First-principles data

We ran r²SCAN+rVV10 on Ba(AsF6)2 [#2] and found that its Ba 5p orbital occupancy per atom is 6.0, its centroid of the occupied Ba 5p PDOS (E_VBM = 0) is -8.49 eV, its As 4s orbital occupancy per atom is 0.6, its centroid of the occupied As 4s PDOS (E_VBM = 0) is -8.29 eV, its As 4p orbital occupancy per atom is 0.9 and its centroid of the occupied As 4p PDOS (E_VBM = 0) is -4.52 eV.

When LuAgP2S6 [#163] is calculated with HSE06, the calculated direct band gap is 3.34 eV and the calculated SOC-corrected band gap is 3.27 eV.

We ran r²SCAN+U on MgHgNiF6 [#163] and found that its basal-plane hole effective mass is 11 m0 and its hole mass parallel to the c-axis is 5.3 m0.

When CsScVF6 [#74] is calculated with r²SCAN+U, the electron DOS mass mde is 6.9 m0, the electron effective density of states (Nc) at 300 K is 4.5e+20 cm^-3, the energy distance to the next-lowest conduction band with the same spin orientation is 0.04 eV, the separation between Ec↑ and Ec↓ is 0.05 eV, the effective mass of holes is 6.2 m0 and the density-of-states mass md* for holes is 4.9 m0.

We ran r2SCAN on Ca2Au3AlGe4 [P-4m2] and found that its lightness (L*) is 75, its a* (CIELAB colour) is 3, its colour coordinate b* is -1 and its colour coordinate C* (CIELAB) is 3.

We ran r2SCAN on Cu3Ru4O12 [#204] and found that its fractional change in magnetic moment per fractional change in volume is 0.75 and its bulk modulus is 241 GPa.

When MgHf2Cu6 [P6/mmm] is calculated with r2SCAN, the Hf-5d N(EF) per eV per Hf atom is 1.17 and the Cu-3d N(EF) per eV per Cu atom is 0.10.

When Sc8C3O3N [R-3m] is calculated with r2SCAN (remark: metallic, and in good metals electrons carry most of the heat), the Pugh's ratio B/G is 1.36, the speed of sound (longitudinal) is 8.92 km/s, the sound velocity vT (shear mode) is 5.43 km/s, the Debye velocity is 6.00 km/s, the Debye temp. is 766 K and the minimum lattice thermal conductivity κ_min is 2.0 W/m·K.

We ran r²SCAN+rVV10 on C10H3Br2Cl2IN2 [#1] and found that its electron DOS mass mde is 9.6 m0, its electron effective density of states (Nc) at 300 K is 7.5e+20 cm^-3, its spacing of the two lowest CBs is 0.03 eV, its effective mass of holes is 16 m0, its density-of-states mass md* for holes is 11 m0 and its effective density of states in the valence band at 300 K is 9.6e+20 cm^-3.

We ran r2SCAN on Y3IrPt2In3 [#189] and found that its Ir–In nearest-neighbor distance is 2.75 Å, its Pt–In nearest-neighbor distance is 2.86 Å and its Y–Pt nearest-neighbor distance is 3.03 Å.

When CsSrVI6 [#5] is calculated with r²SCAN+U+rVV10, the cell volume per atom is 48.4 Å3/atom.

When C4H6N6O5 [#4] is calculated with HSE06, the calculated direct band gap is 3.35 eV and the calculated SOC-corrected band gap is 3.35 eV.

When Pd4PtBi2 [#12] is calculated with r2SCAN, the formation energy from the elements is -0.21 eV atom⁻¹.

We ran r2SCAN on Sc2TiAuN [P4/mmm] and found that its bare conduction-electron plasma energy Ep is 2.87 eV, its lowest of the three principal unscreened plasma energies is 2.48 eV, its first (lowest) plasmon energy is 13.43 eV, its solar-weighted absorptance of an optically thick sample is 51 %, its visible light transmittance of a 10 nm film is 25 % and its hyperbolic bandwidth is 0.00 eV.

When Ba2Ga2SiO7 [#4] is calculated with r2SCAN, the shear modulus G is 43.6 GPa, the Young modulus is 113 GPa, the lateral contraction ratio ν is 0.30, the density is 4.95 g/cc, the bulk modulus is 95.0 GPa and the universal anisotropic index is 0.08.

We ran r²SCAN shifted to the HSE06 gap on BaSiO3 [#19] and found that its long-wavelength index of refraction is 1.67, its ε_inf is 2.79, its RI at 589 nm is 1.69, its Δn (long-wavelength limit) is 0.013, its birefringence at a wavelength of 589 nm is 0.013 and its Vd is 62. When it is measured, the refractive index is 1.67.

When Rb3NaTh3S8 [#166] is calculated with HSE06, the calculated direct band gap is 3.19 eV, the calculated SOC-corrected band gap is 3.10 eV and the calculated smallest direct gap including spin–orbit coupling (SOC) is 3.19 eV.

We ran r²SCAN + SOC on La3NbO7 [Cmcm] and found that its valence-band spin splitting is 0.00 meV, its linear-in-k valence-band spin-splitting parameter is 0.00 eV Å, its conduction-band spin splitting Δc is 0.00 meV and its linear spin-splitting coefficient of the conduction band is 0.00 eV Å.

We ran r2SCAN on TiNi7 [#225] and found that its bare conduction-electron plasma energy Ep is 3.69 eV, its first (lowest) plasmon energy is 10.75 eV, its −ε′/ε″ (633 nm) is 0.29, its solar-weighted absorptance of an optically thick sample is 33 %, its visible light transmittance of a 10 nm film is 15 % and its average interband dielectric loss factor ε″ over the 800–2500 nm band is 60.

When K4La3YS8 [#166] is calculated with r²SCAN+rVV10, the average Bader volume per K atom is 21.3 Å³, the average Bader volume per La atom is 21.3 Å³, the average Bader volume per Y atom is 15.1 Å³ and the average Bader volume per S atom is 35.3 Å³.

We ran r²SCAN+rVV10 on C12H12FeO6 [#14] and found that its Fe atomic magnetic moment μ(Fe) is 3.58 μB.

When Sc2In3NpSe6 [#12] is calculated with r²SCAN+rVV10, the Sc–Se nearest-neighbor distance is 2.72 Å, the Np–Se nearest-neighbor distance is 2.89 Å and the In–Se nearest-neighbor distance is 3.15 Å.

When WP4O12 [#12] is calculated with r²SCAN+U, the elastic stiffness C44 is 17.4 GPa, the elastic stiffness C55 is 18.9 GPa, the elastic stiffness C66 is 2.5 GPa, the elastic stiffness C15 is 27.0 GPa, the elastic stiffness C25 is 6.1 GPa and the elastic stiffness C35 is 5.3 GPa.

When Zr3NiIrCuAl3 [#174] is calculated with r2SCAN, the absolute value of eQV_zz/h at the nickel nucleus is 11.0 MHz, the highest-frequency Ni NQR line is 5.49 MHz, the zz component of the Cu electric-field-gradient tensor in its principal axis system is 1.43 ×10²¹ V/m², the electric field gradient asymmetry η at the copper nucleus is 0.00, the absolute value of eQV_zz/h at the copper nucleus is 7.63 MHz and the highest-frequency Cu NQR line is 3.81 MHz.

We ran r²SCAN + SOC on SrPb2I6 [C2/m] and found that its r2SCAN gap with SOC is 2.30 eV.

We ran r2SCAN on Mg3Pd2Sn2 [#12] and found that its Pd 4d orbital occupancy per atom is 9.5, its mean energy of the filled palladium 4d states measured from the Fermi level is -3.84 eV, its Sn 5s orbital occupancy per atom is 1.6, its mean energy of the filled tin 5s states measured from the Fermi level is -7.95 eV, its Sn 5p orbital occupancy per atom is 3.5 and its mean energy of the filled tin 5p states measured from the Fermi level is -3.31 eV.

We ran r2SCAN on KNbS2 [P63/mmc] and found that its zz component of the K electric-field-gradient tensor in its principal axis system is -5.03 ×10²¹ V/m², its electric field gradient asymmetry η at the potassium nucleus is 0.00, its absolute value of eQV_zz/h at the potassium nucleus is 7.33 MHz, its highest-frequency K NQR line is 3.67 MHz, its zz component of the Nb electric-field-gradient tensor in its principal axis system is -4.08 ×10²¹ V/m² and its electric field gradient asymmetry η at the niobium nucleus is 0.00.

When Ta3W2Cr [#65] is calculated with r2SCAN, the calculated SOC-corrected band gap is 0.00 eV.

When Ga2SbSe4 [#126] is calculated with r²SCAN+rVV10, the basal-plane hole effective mass is 1.5 m0 and the hole mass parallel to the c-axis is 5.2 m0.

We ran r2SCAN on Sr2GaSbO6 [#14] and found that its mean net atomic charge of Sr from Bader analysis is 1.63 e, its mean net atomic charge of Ga from Bader analysis is 2.06 e, its mean net atomic charge of Sb from Bader analysis is 3.08 e and its mean net atomic charge of O from Bader analysis is -1.40 e.

When Hf3Pd4As4 [Pm] is calculated with r2SCAN, the shear modulus G is 55.2 GPa, the Young modulus is 146 GPa, the lateral contraction ratio ν is 0.32, the density is 10.6 g/cc, the bulk modulus is 135 GPa and the universal anisotropic index is 0.23.

When HfZrAu4 [#123] is calculated with r2SCAN, the maximum ρλ over the transport axes is 40.4 ×10⁻¹⁶ Ω m² and the current spin polarisation P is 19 %.